Simulation summary

Task: estimate the Boltzmann transport at a constant relaxation time (r2SCAN's bands fitted to HSE06's, with spin-orbit coupling) result for Ti3Se2S4 (C2/m, monoclinic) (temperature: 600, bands: hse06).
Answer: Seebeck coefficient without doping at 600 K 154 μV/K

Q: What does Boltzmann transport at a constant relaxation time (r2SCAN's bands fitted to HSE06's, with spin-orbit coupling) give for Bi2ICl (C2/m, monoclinic) (temperature: 600, bands: hse06)?
A: The Seebeck coefficient without doping at 600 K is -13 μV/K.

Task: estimate the Boltzmann transport at a constant relaxation time (r2SCAN's bands fitted to HSE06's, with spin-orbit coupling) result for lead(II) telluride (PbTe) (R-3m, rhombohedral) (temperature: 600, bands: hse06).
Answer: Seebeck coefficient without doping at 600 K -51 μV/K

Q: What does a constant relaxation time in r2SCAN with spin-orbit coupling give for Cu2CeP2 (P-3m1, trigonal) (temperature: 600)?
A: The Seebeck coefficient without doping at 600 K is 378 μV/K.

Task: estimate the a constant relaxation time in r2SCAN with spin-orbit coupling result for titanium triselenide (TiSe3) (Pmmn, orthorhombic) (temperature: 600).
Answer: Seebeck coefficient without doping at 600 K -77 μV/K

Q: What does a constant relaxation time in r2SCAN with spin-orbit coupling give for ZnCu2GeTe4 (Pmm2, orthorhombic) (temperature: 600)?
A: The Seebeck coefficient without doping at 600 K is -21 μV/K.

Task: estimate the a constant relaxation time in r2SCAN with spin-orbit coupling result for mercury peroxide (HgO2) (C2/m, monoclinic).
Answer: Seebeck coefficient without doping at 600 K -14 μV/K, Seebeck coefficient with 10²⁰ electrons per cm³ at 600 K from the bands alone -177 μV/K and Seebeck coefficient with 10²⁰ holes per cm³ at 600 K from the bands alone 197 μV/K

Task: estimate the a constant relaxation time in r2SCAN with spin-orbit coupling result for CsPbSb (Cmc21) (temperature: 600).
Answer: Seebeck coefficient without doping at 600 K 15 μV/K